Computed values

formula; case; theory; remark; result
Ga in place of one Cu atom 3.6 Å below the Cu(100) surface; -; r²SCAN+rVV10 on rescaled rev-vdW-DF2 geometries; the same calculation in rev-vdW-DF2 missed its lab check on pure metals; "substitution energy of Ga for Cu (Ga referenced to gas-phase GaH3 minus 3/2 H2, Cu to solid Cu) -1.97 eV; E_segr from a like site at 5.4 Å depth to this site (negative if exothermic) 0.02 eV"
Mo in place of one Si atom in the top plane of the Si-terminated MnP-type RhSi(011) surface; c > a > b cell setting; BEEF-vdW on rescaled rev-vdW-DF2 geometries; "the same calculation in rev-vdW-DF2 missed its lab check on pure metals; magnetic, but relaxed without spin"; substitutional formation energy E_form (Mo supplied by solid molybdenum, Si removed to solid silicon) 3.22 eV